Computed values

Formula & Symmetry & Case & Functional & Remark & Result \\
\hline
TiMo3S6Te2 & P3m1 & - & LDA & doubtful: it includes the strain energy of another functional's geometry & formation energy -0.91 eV/atom \\
WPd$_3$ & I4/mmm, #139 & uniaxial strain ε = -1% along [110] & WC & - & density of states within about 0.2 eV of the Fermi level 0.649 states/eV per atom; mean Fermi velocity 3.926 10⁵ m/s \\
CaAlGaPo$_4$ & I222, #23 & - & r²SCAN & - & electron effective mass 0.21 m_e \\
W4TiC5 & P-6m2 & - & rVV10 & - & computed band gap 0.00 eV \\
CoCu$_8$ & I4/mmm, #139 & - & PET-OMat-S (machine-learned potential) & - & volume 11.7 Å³/atom \\
Lu2YAlO6 & R-3 & - & PBEsol & without LO-TO splitting & highest zone-center phonon 654 cm-1 \\
Sr$_2$TeCl$_2$ & P-3m1, #164 & - & r2SCAN+D3(BJ) & - & lattice constant a 4.779 Å; lattice constant c 7.996 Å; density 3.924 g/cm³; mean distance to the nearest neighbour 3.039 Å; mean distance from Cl to its 3 nearest neighbours 2.959 Å \\
Cu$_3$VS$_3$Se & R3m, #160 & +1.5% uniaxial deformation along [11-20], cell otherwise fixed & HSE06 & - & computed smallest direct gap 2.289 eV; energy relative to the unstrained cell 0.932 meV/atom; uniaxial stress, positive in tension 0.963 GPa \\
KTlSeS & Ima2, #46 & uniaxial strain ε = +1.5% along [010] & PBEsol & - & lowest optical phonon at the zone centre (negative if imaginary) 41.23 cm⁻¹ \\
SrZrP$_2$O$_8$ & C2/m, #12 & - & r²SCAN & - & mean electronic relative permittivity 2.900; long-wavelength refractive index (mean over directions) 1.703 \\
CaMoSe₄ & I4₁/a & - & PET-OMat-S (machine-learned potential) & - & elastic constant C44 8.65 GPa; Poisson's ratio (Hill average) 0.374; longitudinal speed of sound in a polycrystal 3.105 km/s; transverse speed of sound in a polycrystal 1.393 km/s; elastic Debye temperature 154.2 K \\
GaAlSb2 & R3m & at 1 GPa & HSE12s & - & computed smallest direct gap 1.106 eV \\